Calculated properties

Within r2SCAN+rVV10, Rb2HgHCl5 [Cmc2_1] is found to have a formation energy from the elements of -1.5 eV per atom.
Within DFT-r2SCAN, KClF [I4/mmm] is found to have a mh (∥ ab) of 2.0 m_e.
Within r2SCAN+rVV10, C7H4N2F2 [P-1] is found to have an electron effective mass m* of 8.20 m_e.
Ca9In4N [I4/m] was studied in DFT-r2SCAN, where its spectral width of the hyperbolic regime equals 0.00 eV and its mean imaginary part of the interband dielectric function from 800 to 2500 nm equals 29.
Within r2SCAN+U, Ni2Fe3Cr(PO4)6 [R3] is found to have a ratio of bulk modulus to shear modulus of 2.35, a longitudinal wave speed cL of 7.94 km/s, a speed of sound (transverse waves) of 4.14 km/s, a Debye sound velocity vD of 4.63 km/s, a Debye temperature of 605 K and a minimum phonon thermal conductivity of 1.7 W/m·K.
Within DFT-r2SCAN, Co7NiP4 [Pm] is found to have a single-crystal elastic constant C11 of 267 GPa, a single-crystal elastic constant C12 of 144 GPa, a single-crystal elastic constant C13 of 160 GPa, a single-crystal elastic constant C22 of 336 GPa, a single-crystal elastic constant C23 of 163 GPa and a single-crystal elastic constant C33 of 430 GPa.
Within DFT-r2SCAN, Zr3Cu4Ga4 [Immm] is found to have an ε2^inter(3 eV) of 11 and an ε2^inter(5 eV) of 12.
LaFeGeN [P4/nmm] was studied in DFT-r2SCAN, where its ε2^inter(0.5 eV) equals 13, its ε2^inter(0.75 eV) equals 9.1, its ε2^inter(1 eV) equals 7.6, its ε2^inter(1.25 eV) equals 7.5, its ε2^inter(1.5 eV) equals 7.9 and its ε2^inter(2 eV) equals 11.
K2Ag2NpS4 [C2/m] was studied in DFT-r2SCAN, where its hole mass along the b-axis equals 0.54 m_e, its mh* (3° from a) equals 2.8 m_e and its hole effective mass at 3 degrees from the direction perpendicular to the ab plane equals 22 m_e.
Within r2SCAN + spin-orbit coupling, Rb3ReH8 [I-42m] is found to have a spin splitting of the valence band of 2 meV and a conduction-band spin splitting of 0.00 meV.
Within r2SCAN+U, RbMgUCl6 [P-31c] is found to have an effective mass of electrons in the (001) plane of 7.6 m_e.
Y3Zr3IrTe2 [P-62m] was studied in DFT-r2SCAN, where its σ_abs/V for a small spherical nanoparticle in water at λ = 400–700 nm equals 17 μm²/μm³ and its σ_abs/V for a small spherical nanoparticle in water at λ = 700–1350 nm equals 5.5 μm²/μm³.
Within DFT-r2SCAN, Co3Rh [Pm-3m] is found to have a mean atomic volume of 12 Å³ per atom.
Mg5Au3 [I4/mcm] was studied in DFT-r2SCAN, where its formation energy from the elements equals -0.5 eV per atom.
Within DFT-r2SCAN, Sc6Bi2SbSe3 [C2/m] is found to have a formation energy from the elements of -1.3 eV per atom.
Tl3MoO3F3 [R3] was studied in DFT-r2SCAN, where its electron effective mass m* equals 3.10 m_e.
CuZn8 [I4/mmm] was studied in DFT-r2SCAN, where its L* value equals 96, its CIE a* equals -1, its CIELAB yellow-blue coordinate b* equals 3 and its C* equals 3.
Ca2La4As3N2 [I4/mmm] was studied in r2SCAN+rVV10, where its mean atomic volume equals 26 Å³ per atom.
ordered Sr0.5Ca0.5I2 [P2/m] was studied in r2SCAN + spin-orbit coupling, where its spin splitting of the valence band equals 0.00 meV, its spin-splitting parameter α of the valence band equals 0.00 eV Å, its conduction-band spin splitting equals 0.00 meV and its conduction-band spin-splitting constant α equals 0.00 eV Å.
Within r2SCAN shifted to the HSE06 gap, YScGeO5 [C2/c] is found to have a refractive index at 589 nm nearly normal to the bc plane of 1.87, a principal refractive index at 589 nm (axis inclined 6° to c) of 1.92 and a refractive index at 589 nm for light polarized along b of 1.96.
Na2HgMnCl6 [P2_1/c] was studied in r2SCAN+U, where its size of the Mn NMR quadrupolar coupling CQ equals 9.71 MHz and its Mn NQR frequency ν_NQR (highest line) equals 2.63 MHz.
Within r2SCAN+U, SrNiPdO4 [Imma] is found to have an average partial charge on strontium by Bader partitioning of 1.59 e, an average partial charge on nickel by Bader partitioning of 1.29 e, an average partial charge on palladium by Bader partitioning of 1.45 e and an average partial charge on oxygen by Bader partitioning of -1.08 e.
DyCo2In [Pmma] was studied in DFT-r2SCAN, where its net magnetic moment excluding 4f moments equals 0.00 μB per formula unit.
KSr3RhO6 [R-3c] was studied in DFT-r2SCAN, where its formation energy from the elements equals -2.2 eV per atom.